{"compound": "K2UO4", "space_group": "I4/mmm", "method": "DD-RSH-CAM", "computed minimum direct band gap [eV]": 6.450}
{"compound": "Mn2MoN", "space_group": "#187", "method": "BLYP", "net spin moment [μB per atom]": 0.26}
{"compound": "NiAuAgIn2", "space_group": "P3m1", "method": "PET-OMat-S (machine-learned potential)", "elastic modulus C44 [GPa]": 31.00, "VRH Poisson's ratio": 0.396, "polycrystalline longitudinal sound velocity [km s⁻¹]": 3.319, "isotropic aggregate V_S [km s⁻¹]": 1.378, "θ_D^el [K]": 172.2}
{"compound": "V6CrGe", "space_group": "#143", "method": "r2SCAN", "calculated density [g/cm^3]": 6.836, "avg. NN distance r_NN [Å]": 2.404, "unit cell dimension a [Å]": 6.669, "lattice parameter c [Å]": 8.141}